DFT-HSE06 gives monoclinic Zn₃SnPb₂As₃Sb₃ [Cm] an energy of formation of -0.1 eV/atom.
DFT-r2SCAN predicts that rhombohedral Ta₂VFe₃ [R-3m] (biaxially strained by +1.5% in the (0001) plane) (remark: doubtful) has a theoretical band gap of 0.0 eV.
TASK predicts that Al2O3 [Pna21] has an onset of strong absorption (10 per μm) of 8.989 eV, a reflectance at 589 nm of 5.430 %, a refractive index at 589 nm of 1.608, an extinction coefficient at 589 nm of 0.000, a refractive index at 193 nm of 1.716 and an extinction coefficient at 193 nm of 0.000. In experiments on Al2O3 (phase not stated), the refractive index is 1.76 (mean index).
HSEsol predicts that cubic Rb₂SeCl₆ [Fm-3m] has a theoretical smallest direct gap of 3.515 eV and a hole mass (harmonic mean over directions) of 1.934 m_e.
DFT-PBEsol gives trigonal Cd₂Hg₂SSe₃ [P3m1] an energy of formation of -0.4 eV/atom.
DFT-r2SCAN gives orthorhombic perovskite potassium niobate (+3% [001]/[100] shear strain) (remark: doubtful: the cells may differ in a second way, such as a distortion that only some of them made, so their differences needn't come from the stated change) a mean electron mass of 0.58 m_e.
DFT-r2SCAN predicts that monoclinic Sr₂TeSeV₄O₁₆ [C2/m] (pressure: 3 GPa) has a hole mass (harmonic mean over directions) of 1.942 m_e.
DFT (LDA) predicts that orthorhombic ordered GaTe₀.₅Se₀.₅ [Ima2] (biaxially strained by +3% in the (001) plane) has a volume of 24 Å³/atom.
DFT-r2SCAN predicts that tetragonal V₄CrRu [P4/mmm] has a density of states within about 0.2 eV of the Fermi level of 0.602 states/eV per atom.
DFT-PBEsol gives tetragonal MoCuAl₂ [P4/mmm] (biaxially strained by +1.2% in the (100) plane) a reflectance at 589 nm of 46.83 %, a refractive index at 589 nm of 3.320, an extinction coefficient at 589 nm of 2.513, a refractive index at 193 nm of 2.048 and an extinction coefficient at 193 nm of 2.476.
DFT-PBEsol gives β-PdCu a mean Fermi velocity of 2.927 10⁵ m/s.
r2SCAN+D3(BJ) gives monoclinic B₂S₂O₉ [C2] a mean electron mass of 0.64 m_e.
LC-ωPBE+SOC predicts that rhombohedral Sr₂AuP [R3m] (constrained to the Ba₂AuP lattice) has a theoretical smallest direct gap of 5.381 eV, a shear modulus (Hill average) of 5.64 GPa, a Young's modulus (Hill average) of 14.93 GPa, an elastic constant C11 of 41.77 GPa, an elastic constant C12 of 11.06 GPa and an elastic constant C13 of 0.69 GPa.
LAK predicts that trigonal Pb₆SSe₄Te [P3m1] (biaxially strained by -2.4% in the (0001) plane) has a theoretical smallest direct gap of 0.938 eV.
DFT-HSE06 predicts that trigonal Co₆NiTa₂Si₂ [P3m1] has a density of states within about 0.4 eV of the Fermi level of 0.438 states/eV per atom.
PET-OMAD-S (machine-learned potential) gives orthorhombic InAl₃N₂As₂ [Cmm2] (remark: doubtful: it relaxed to a cell whose proportions differ from the given one's by over 8%) a volume of 17 Å³/atom.
r2SCAN+SOC gives orthorhombic Lu₅BiSe₄ [Immm] a density of states within about 0.2 eV of the Fermi level of 0.417 states/eV per atom.
DFT-HSE06 predicts that cubic Fr₂AgCl₆ [Fm-3m] (pressure: 3 GPa) has a theoretical band gap of 0.0 eV.
DFT-r2SCAN gives TiNi2Pt [P4/mmm] an elastic Debye temperature of 445.0 K.
DFT-PBEsol gives orthorhombic Na₂ZnBr₄ [Cmmm] (biaxially strained by -1% in the (001) plane) a mean electron mass of 0.36 m_e.
OFR2 predicts that orthorhombic RuNi₃Cu₄ [Cmm2] has a density of states within about 0.2 eV of the Fermi level of 1.095 states/eV per atom, a spin polarisation near the Fermi level of -33.15 % and a largest spin moment on one atom of 0.381 μB.
PET-OMat-S (machine-learned potential) predicts that orthorhombic Hg₃STe₂ [Imm2] (remark: without LO-TO splitting) has a top optical phonon of 222 cm-1.
DFT-HSE06 predicts that orthorhombic Ir₂Co₃PtAl₂ [Pmmm] has a theoretical band gap of 0.0 eV.
SG4 predicts that AgLi2AsTe4 [I-42m] (remark: doubtful: the gap is so narrow that the bands may be crossed or inverted) has a theoretical band gap of 0.1 eV.
r2SCAN+rVV10 predicts that TiNi5 [Cmmm] (+1.5% biaxial strain in the (001) plane) has a density of states within about 0.2 eV of the Fermi level of 1.042 states/eV per atom, an energy relative to the unstrained cell of 3.705 meV/atom and a mean in-plane stress, positive in tension of 3.534 GPa.
vdW-DF-cx predicts that BaGa2P2O7 [R32] (remark: doubtful: the cell's symmetry or starting geometry may have kept it from a lower structure) has a theoretical smallest direct gap of 3.353 eV.
DFT-PBEsol gives monoclinic FeTi₂Te₄ [C2/m] a density of states within about 0.2 eV of the Fermi level of 0.705 states/eV per atom, a shear modulus (Hill average) of 53.79 GPa, a Young's modulus (Hill average) of 133.4 GPa, a Poisson's ratio (Hill average) of 0.241, a longitudinal speed of sound in a polycrystal of 4.594 km/s and a transverse speed of sound in a polycrystal of 2.685 km/s.
PBEsol+DMFT predicts that Mn3Fe9NiPt2 [Cm] has a theoretical band gap of 0.0 eV.
mBEEF gives Sc3TiSn2N2 [P3m1] (+0.8% biaxial strain in the (0001) plane) a theoretical band gap of 0.0 eV.
CHGNet 0.3.0 (machine-learned potential) gives orthorhombic Si₂CGe [Pmc2₁] (biaxially strained by -1% in the (100) plane) (remark: doubtful: it relaxed to a cell whose proportions differ from the given one's by over 8%) a volume of 15 Å³/atom.
DFT-r2SCAN gives triclinic Li₄In₂Al₂Se₃S₅ [P1] a mean electron mass of 0.36 m_e.
DFT-r2SCAN predicts that tetragonal Co₂Al₃ [I4/mmm] has a net moment of 0.2 μB/atom.